We ran r2SCAN with HSE06's shift on amorphous Si37S63 (remark: a learned potential made the glass; this method failed a lab check: Tauc gap, between like materials) and found that its calculated Tauc gap is 3.178 eV.
We ran r2SCAN with HSE06's shift on amorphous 62Al2O3·23.1P2O5·14.8SiO2 (remark: a learned potential made the glass) and found that its calculated Tauc gap is 6.379 eV and its refractive index at 633 nm is 1.571.
We ran r2SCAN with HSE06's shift on a-Ge34Te39Se27 (remark: a learned potential made the glass; this method failed a lab check: Tauc gap, between like materials) and found that its calculated Tauc gap is 0.743 eV.
When a-Ge16Si19Se65 is calculated with r2SCAN with HSE06's shift (remark: a learned potential made the glass; this method failed a lab check: Tauc gap, between like materials), the calculated Tauc gap is 1.911 eV.
We ran r2SCAN with HSE06's shift on a-Al0.61Si0.34B0.05O0.8N0.58 (remark: a learned potential made the glass) and found that its calculated Tauc gap is 5.192 eV and its refractive index at 633 nm is 1.809.
When amorphous 64.5HfO2·26.2ZrO2·9.3Al2O3 is calculated with r2SCAN with HSE06's shift (remark: a learned potential made the glass), the calculated Tauc gap is 5.358 eV and the refractive index at 633 nm is 2.072.
When amorphous La56Nb44 oxide is calculated with r2SCAN with HSE06's shift (remark: a learned potential made the glass), the calculated Tauc gap is 4.667 eV and the refractive index at 633 nm is 2.097.
When a-Sb42Se58 is calculated with r2SCAN with HSE06's shift (remark: a learned potential made the glass; this method failed a lab check: Tauc gap, between like materials), the calculated Tauc gap is 1.296 eV.
We ran r2SCAN with HSE06's shift on amorphous 66Al2O3·34Li2O (remark: a learned potential made the glass) and found that its calculated Tauc gap is 5.616 eV and its refractive index at 633 nm is 1.628.
When a-Ag10Ge23Sb11Te56 is calculated with r2SCAN with HSE06's shift (remark: a learned potential made the glass; this method failed a lab check: Tauc gap, between like materials), the calculated Tauc gap is 0.487 eV.
We ran r2SCAN with HSE06's shift on amorphous Ge28Se36Te36 (remark: a learned potential made the glass; this method failed a lab check: Tauc gap, between like materials) and found that its calculated Tauc gap is 1.054 eV.
When amorphous 45.2SnO2·25.8SiO2·21.5ZrO2·7.5In2O3 is calculated with r2SCAN with HSE06's shift (remark: a learned potential made the glass), the calculated Tauc gap is 3.490 eV and the refractive index at 633 nm is 1.958.
We ran r2SCAN with HSE06's shift on amorphous Si25Ge22Te53 (remark: a learned potential made the glass; this method failed a lab check: Tauc gap, between like materials) and found that its calculated Tauc gap is 0.927 eV.
When amorphous 30.7Al2O3·48.4HfO2·20.9SiO2 is calculated with r2SCAN with HSE06's shift (remark: a learned potential made the glass), the calculated Tauc gap is 6.031 eV and the refractive index at 633 nm is 1.832.
We ran r2SCAN with HSE06's shift on a-Hf0.51Si0.49O1.455N0.364 (remark: a learned potential made the glass) and found that its calculated Tauc gap is 4.498 eV and its refractive index at 633 nm is 1.934.
We ran r2SCAN with HSE06's shift on amorphous Sb34Ge28Te38 (remark: a learned potential made the glass; this method failed a lab check: Tauc gap, between like materials) and found that its calculated Tauc gap is 0.307 eV.
When amorphous Si76Zr15Al9 oxide is calculated with r2SCAN with HSE06's shift (remark: a learned potential made the glass), the calculated Tauc gap is 6.086 eV and the refractive index at 633 nm is 1.562.
We ran r2SCAN with HSE06's shift on a-Ge40Sb26Te14Se20 (remark: a learned potential made the glass; this method failed a lab check: Tauc gap, between like materials) and found that its calculated Tauc gap is 0.440 eV.
We ran r2SCAN with HSE06's shift on a-Ge46Si17Se37 (remark: a learned potential made the glass; this method failed a lab check: Tauc gap, between like materials) and found that its calculated Tauc gap is 0.891 eV.
We ran r2SCAN with HSE06's shift on amorphous 57.6Ta2O5·30.5HfO2·11.9Y2O3 (remark: a learned potential made the glass) and found that its calculated Tauc gap is 4.683 eV and its refractive index at 633 nm is 2.077.
When amorphous 50.9B2O3·24.6K2O·24.6SiO2 is calculated with r2SCAN with HSE06's shift (remark: a learned potential made the glass), the calculated Tauc gap is 6.713 eV and the refractive index at 633 nm is 1.471.
When amorphous Zr38Hf37Ti25 oxide is calculated with r2SCAN with HSE06's shift (remark: a learned potential made the glass), the calculated Tauc gap is 4.437 eV and the refractive index at 633 nm is 2.206.
We ran r2SCAN with HSE06's shift on amorphous 49.1Al2O3·22.7Na2O·10P2O5·18.2SiO2 (remark: a learned potential made the glass) and found that its calculated Tauc gap is 5.746 eV and its refractive index at 633 nm is 1.555.
We ran r2SCAN with HSE06's shift on amorphous 67.5TiO2·23.2Nb2O5·9.3Ta2O5 (remark: a learned potential made the glass) and found that its calculated Tauc gap is 4.175 eV and its refractive index at 633 nm is 2.290.
When a-Al0.41Si0.32Ba0.27O1.128N0.265 is calculated with r2SCAN with HSE06's shift (remark: a learned potential made the glass), the calculated Tauc gap is 4.702 eV and the refractive index at 633 nm is 1.728.
When amorphous 26.2Al2O3·34.9SrO·30.9HfO2·8.1Sc2O3 is calculated with r2SCAN with HSE06's shift (remark: a learned potential made the glass), the calculated Tauc gap is 5.576 eV and the refractive index at 633 nm is 1.831.
When a-Hf0.71Al0.19Zr0.1O1.339N0.378 is calculated with r2SCAN with HSE06's shift (remark: a learned potential made the glass), the calculated Tauc gap is 3.849 eV and the refractive index at 633 nm is 2.215.
We ran r2SCAN with HSE06's shift on a-Ge37Te14Se49 (remark: a learned potential made the glass; this method failed a lab check: Tauc gap, between like materials) and found that its calculated Tauc gap is 0.999 eV.
We ran r2SCAN with HSE06's shift on a-Al0.78Si0.22O1.171N0.293 (remark: a learned potential made the glass) and found that its calculated Tauc gap is 5.209 eV and its refractive index at 633 nm is 1.730.
When amorphous 88.3SiO2·8.4P2O5·3.4Al2O3 is calculated with r2SCAN with HSE06's shift (remark: a learned potential made the glass), the calculated Tauc gap is 7.860 eV and the refractive index at 633 nm is 1.462.
We ran r2SCAN with HSE06's shift on amorphous Si68Mg32 oxide (remark: a learned potential made the glass) and found that its calculated Tauc gap is 6.148 eV and its refractive index at 633 nm is 1.540.
We ran r2SCAN with HSE06's shift on a-Ge49Si8Te29Se14 (remark: a learned potential made the glass; this method failed a lab check: Tauc gap, between like materials) and found that its calculated Tauc gap is 0.518 eV.